First-principles data

AFQMC on cohesion (against r²SCAN) predicts that MgAl2O4 spinel [Fd-3m] has an auxiliary-field quantum Monte Carlo correction to the cohesive energy of 0.01 eV atom⁻¹.
AFQMC on cohesion (against r²SCAN) gives α-MgSO4 an auxiliary-field quantum Monte Carlo correction to the cohesive energy of -0.05 eV atom⁻¹.
AFQMC on cohesion (against r²SCAN+rVV10) gives Cs2NaSb [Cmcm] an auxiliary-field quantum Monte Carlo correction to the cohesive energy of -0.08 eV atom⁻¹.
AFQMC on cohesion (against r²SCAN) predicts that Al4TiO8 [C2/m] has an auxiliary-field quantum Monte Carlo correction to the cohesive energy of -0.05 eV atom⁻¹.
AFQMC on cohesion (against r²SCAN) gives CdIn2GeN4 [I-42m] an auxiliary-field quantum Monte Carlo correction to the cohesive energy of 0.11 eV atom⁻¹.
AFQMC on cohesion (against r²SCAN+rVV10) gives RbNa2P [Fm-3m, cubic] an auxiliary-field quantum Monte Carlo correction to the cohesive energy of -0.06 eV atom⁻¹.
AFQMC on cohesion (against r²SCAN+rVV10) predicts that Ca2(O2)F2 [C2/m, monoclinic] has an auxiliary-field quantum Monte Carlo correction to the cohesive energy of -0.25 eV atom⁻¹.
AFQMC on cohesion (against r²SCAN+rVV10) gives Al2SbP [I-42d] an auxiliary-field quantum Monte Carlo correction to the cohesive energy of -0.03 eV atom⁻¹.
AFQMC on cohesion (against r²SCAN) predicts that MgTiN2 [R-3m, rhombohedral] has an auxiliary-field quantum Monte Carlo correction to the cohesive energy of -0.06 eV atom⁻¹.
AFQMC on cohesion (against r²SCAN) gives Rb2Ba2O3 [C2/m, monoclinic] an auxiliary-field quantum Monte Carlo correction to the cohesive energy of -0.07 eV atom⁻¹.
AFQMC on cohesion (against r²SCAN) predicts that Mg2Ge2SbP3 [C2, monoclinic] has an auxiliary-field quantum Monte Carlo correction to the cohesive energy of 0.08 eV atom⁻¹.
AFQMC on cohesion (against r²SCAN+rVV10) gives HgZnTeS [R3m, rhombohedral] an auxiliary-field quantum Monte Carlo correction to the cohesive energy of -0.15 eV atom⁻¹.
AFQMC on cohesion (against r²SCAN) predicts that Cs2LiBiF6 [Fm-3m] has an auxiliary-field quantum Monte Carlo correction to the cohesive energy of 0.01 eV atom⁻¹.
AFQMC on cohesion (against r²SCAN) gives ZnBe3Te4 [P-43m, cubic] an auxiliary-field quantum Monte Carlo correction to the cohesive energy of -0.04 eV atom⁻¹.
AFQMC on cohesion (against r²SCAN+rVV10) predicts that Rb2Te5 [C2/m, monoclinic] has an auxiliary-field quantum Monte Carlo correction to the cohesive energy of -0.14 eV atom⁻¹.